DFT results

Compound; Symmetry; Case; Method; Remark; Result
bare cubic TaN(100), distorted; -; intact adsorbed SiHMe3, coverage 0.65 per nm²; r2SCAN on r2SCAN+rVV10 geometries; "the thin slab distorts; the surface is metastable, as it has a lower form; at best metastable, as a reacted form is lower"; work function with the adsorbate 2.71 eV
amorphous indium zinc oxide with an atomic In:Zn ratio of 5:1; -; "O atom (neighbours In at 2.10 Å (which has 5 O), In at 2.11 Å (5 O), In at 2.14 Å (5 O); 1.68 Å from the defect) at an O vacancy (charge +2; the missing O was bonded to 3 In and 1 Zn; nearest metals In at 2.2 Å, In at 2.3 Å, Zn at 2.7 Å, In at 2.7 Å and In at 3.4 Å), broadening of 1 eV, energy axis shifted so the ZnO peak matches experiment"; LAK with a full core hole on r2SCAN geometries; "not checked against measurements; a learned potential made the glass"; "peak cross-section of the O K-edge absorption (1st of 3 peaks) 0.92 Mb; peak cross-section of the O K-edge absorption (2nd of 3 peaks) 0.76 Mb; peak cross-section of the O K-edge absorption (3rd of 3 peaks) 0.41 Mb"
a-In–Ga–Zn–O with cation ratio In:Ga:Zn = 2:1:1; -; "In atom (bonded to 5 O; 3.52 Å from the defect) at an O vacancy holding one H (charge -1; as H on metal; the missing O was bonded to 3 In and 1 Zn; nearest metals Zn at 1.7 Å, In at 1.9 Å, In at 2.0 Å, In at 2.4 Å and Ga at 3.7 Å)"; r²SCAN; "not checked against measurements; a learned potential made the glass; it may ionize in a larger cell; metals trap two of the electrons, and in HSE06 such forms are almost never as stable as charge +1; without the cell's charged background, about 0.2 eV higher per unit of positive charge; with the core hole its sign may differ"; "initial-state In 1s binding-energy shift (relative to its element's mean in the defect-free film) 0.43 eV; initial-state In 1s binding-energy shift (relative to the same atom without the defect) -0.12 eV"
amorphous TiSi2O6; -; one NH3 molecule, at one cell's bottleneck, in a ring of 1 Ti, 7 Si and 8 O atoms, centred 1.71 Å from the nearest atom of the undisturbed glass, closest contact H to O 1.98 Å; r2SCAN+rVV10; "not checked against measurements; a learned potential made the glass; a lower path may be missing"; "barrier to permeation (highest point of the easiest path through the glass, relative to the free gas) 0.66 eV; barrier to diffusion (highest point of the easiest path through the glass, relative to the lowest site) 2.33 eV; zero-point correction to the barrier to permeation 0.12 eV"
amorphous gallium zinc oxide with an atomic Ga:Zn ratio of 1:2; -; "O atom (bonded to 1 Ga and 3 Zn; 3.26 Å from the defect) at interstitial H (charge -1; as H on metal; nearest metals Zn at 1.6 Å, Ga at 2.9 Å, Zn at 3.0 Å, Zn at 3.2 Å and Ga at 3.4 Å)"; LAK on r2SCAN geometries; "such values missed their lab check; a learned potential made the glass; usually not the lowest form at this charge"; quadrupole coupling C_Q of ¹⁷O 2.89 MHz
[Pb(C2H5O7P2)(H2O)3]⁻ dissolved in water; -; "roughly square pyramidal, singlet, ligand bound by 2 phosphoryl O, protonated at alcohol O and phosphoryl O; ligand, in any protonation state: 1-hydroxyethane-1,1-diphosphonate"; B3LYP-D4/C-PCM with no outer waters; -; "shortest bond length from Pb to the ligand's phosphoryl O 2.385 Å; longest bond length from Pb to the ligand's phosphoryl O 2.406 Å; shortest bond length from Pb to water 2.653 Å; longest bond length from Pb to water 2.914 Å"
OH adsorbed on Si-terminated IrSi(011) (axes b < a < c) precovered with 15.3 Si per nm²; -; 1.57 nm² cell; rev-vdW-DF2; the layer is metastable; "net Bader charge on the adsorbate -0.82 e; work function change on adsorption -0.10 eV; highest harmonic wavenumber of the adsorbate 3680 cm-1"
a shorted capacitor of polar (Pca21) HfO2 (001) between Ti-ended TiN(111) electrodes; -; 8 cation planes thick, rock-salt TiN strained to fit the film, abrupt single-domain model, polarization counted from cubic fluorite, with 1 O removed for each outermost cation at its top interface, polarized toward the top interface; LDA on r2SCAN+rVV10 geometries; "the same calculation in HSE06 missed its lab check; electrons in the film probably pin an interface's barrier"; "electron barrier (interface that the polarization points away from) 0.82 eV; electron barrier (interface that the polarization points toward) 0.31 eV; hole barrier (interface that the polarization points away from) 3.44 eV; hole barrier (interface that the polarization points toward) 3.95 eV"
GaP; F-43m; Si-on-Ga substitution at the P-core perfect 60° dislocation, Burgers vector 1/2⟨110⟩, line along ⟨110⟩, glide plane (111), core structure: glide set, with a 5/7 ring and a single period, one defect per 15.4 Å of line; r²SCAN; "this method missed its lab check in Si; includes the potential of a charged line, which depends on the cell"; "binding energy to the dislocation (positive if they attract, Fermi level 0.38 eV above the valence band) 0.60 eV; binding energy to the dislocation (positive if they attract, Fermi level 1.11 eV above the valence band) 0.60 eV"
amorphous In2O3; -; "O atom (bonded to 4 In; 3.95 Å from the defect) at interstitial H (charge +1; as a hydroxyl; nearest metals In at 2.4 Å, In at 2.7 Å, In at 2.8 Å, In at 2.9 Å and In at 3.7 Å)"; LAK on r2SCAN geometries; "such values missed their lab check; a learned potential made the glass"; quadrupole coupling C_Q of ¹⁷O 2.57 MHz
bare Rh(111); -; "band of the antisymmetric Ru-C stretch of CH bonded to two C and Ru (mixed with the skeletal bend at CH bonded to two C and Ru; 2 modes per cell) at the reacting site after the step RuCp2 → Ru(C5H5)* + C5H5*, 1.0 nm² cell"; rev-vdW-DF2; "such values missed their lab check in r2SCAN+rVV10; the product may have lower forms"; harmonic wavenumber (intensity-weighted mean) 319 cm-1
surface reaction SiFCH3* → CH3* + SiF* on C54 TiSi2(131) (Si/Ti termination, a < b < c setting); -; -; harmonic transition-state theory on optB88-vdW//rev-vdW-DF2; "the same calculation in rev-vdW-DF2 missed its lab check on barriers; a reactant or product has no intact minimum"; log10 of the backward rate constant in s⁻¹ (300 °C, per site at unit coverages) 8.9
initially clean InP(110) after adsorption of 10.9 Br atoms per nm²; -; removal of one surface atom as InBr2(g), cell area 1.47 nm²; HSE06//r2SCAN+rVV10; "not checked against measurements; a rebuilt layer, which a real surface needn't reach; an upper bound"; removal energy (at the easiest site found, with any ligands taken from the surface) 2.30 eV
a-SiOₓ, x = 1.75, with a single Ni interstitial; -; q = 0 e, averaged over the simulation cells; r²SCAN; "not checked against measurements; the glass is a bond-switching model"; barrier to migrate 10 Å from its lowest site 2.48 eV
amorphous gallium zinc oxide with an atomic Ga:Zn ratio of 5:1; -; "O atom (bonded to 3 Ga; 2.81 Å from the defect) at interstitial H (charge -1; as H on metal; nearest metals Ga at 1.5 Å, Ga at 2.5 Å, Ga at 2.8 Å, Ga at 2.9 Å and Ga at 2.9 Å)"; r²SCAN; "such values missed their lab check; a learned potential made the glass; usually not the lowest form at this charge; includes a lasting rearrangement of the glass"; "quadrupole coupling C_Q of ¹⁷O 5.72 MHz; field-gradient asymmetry η 0.39"
Si_C near the interface of SiO2 on polar 4H-SiC faces, structure model 3; -; 4H-SiC(0001)/SiO2, Si face, interface 1, 0.7 Å inside the SiC, site coordination 4 Si; HSE; "one site in one model; this method missed its lab check"; isotropic Si-29 hyperfine coupling of the atom with the most spin (charge state +1) 9.2 MHz